Computed values

A (130) slab of Hf3NiC [Cmcm, No. 63] (spin-paired calculation) was studied in DFT-r2SCAN, where its surface energy per unit area equals 2.1 J/m².

Within RPBE, a (001) slab of BiIn2Te3 [Immm, No. 71] is found to have a surface energy per unit area of 0.1 J/m².

Within DFT-r2SCAN, a (001) slab of BaAl3Si [I4mm, No. 107] is found to have a surface energy per unit area of 0.7 J/m².

Within DFT-r2SCAN, a (11-2) slab of Cu6Sn5 [C2/c, No. 15] is found to have a surface energy per unit area of 0.9 J/m².